{"formula": "Ba₂(OH)₂ICl", "sg": "P3m1", "xc": "HSE06 hybrid DFT", "calculated band gap [eV]": 4.70}